Calculated properties

GGA-PBEsol gives the band of the O-H stretch of hydrogen-bonded OH bonded to Si (2 modes per cell) at the reacting site before the step O-H* + O-MoOCl3* → (O)2MoOCl2* + HCl (earlier: MoOCl4 binds at O-H and loses Cl as HCl) on amorphous SiO₂ surface with 4.1 OH groups per nm² (in-plane cell area of 1.5 nm²) (remark: such values missed their lab check in r2SCAN+rVV10; one small patch, and a learned potential made the glass) a harmonic wavenumber (intensity-weighted mean) of 3395 cm-1.